First-principles data

indium gallium oxide (amorphous, 1 In per 2 Ga), Ga atom (neighbours O at 1.89, 1.90, 1.96 and 2.02 Å; H at 1.69 Å; nearest metal In at 3.09 Å; 1.69 Å from the defect) at interstitial H (charge -1; as H on metal; nearest metals Ga at 1.7 Å, In at 1.9 Å, Ga at 3.1 Å, Ga at 3.2 Å and In at 3.2 Å)
functional: r2SCAN ΔSCF
remark: not checked against measurements; a learned potential made the glass; usually not the lowest form at this charge; includes a lasting rearrangement of the glass; without the cell's charged background, about 0.2 eV higher per unit of positive charge
Ga 2p XPS binding energy shift vs. the mean over Ga atoms in the defect-free film: 0.12 eV

4H-silicon carbide, Se on the C site, 4H polytype, charge 0, on the C site with 4 Si at 1.88 to 1.90 Å, atom: C with 4 Si at 1.84 to 1.90 Å, 3.2 Å from the defect
functional: HSE06 ΔSCF on r2SCAN geometries
remark: such values missed their lab check
C 1s core-level shift relative to the same site in the perfect crystal: 0.31 eV
ΔE_B(C 1s) relative to the perfect-crystal C site average: 0.29 eV

platinum dialuminide (Fm-3m), unsupported (110) film with a thickness of 2.29 nm, made, thickness of 11 atomic planes
functional: RPBE on rescaled r2SCAN geometries
electronic density of states at the Fermi energy, N(E_F): 0.416 states/(eV atom)

hexagonal La2O3 (P-3m1), N on O's site next to Sr on La's site, charge +3, spin 1/2, on the O site with 4 La at a mean 2.39 Å, about C1 symmetry, nucleus: La with 7 O at 2.34 to 2.78 Å, 3.78 Å from the atom with the most spin, mean of 2 alike
functional: HSE
remark: the isotropic part lacks core polarization
¹³⁹La A-tensor principal component (smallest in magnitude): 10.1 MHz
intermediate-magnitude principal value of the HFC tensor A(¹³⁹La): 10.3 MHz
largest-magnitude principal value of the ¹³⁹La hyperfine tensor: 18.0 MHz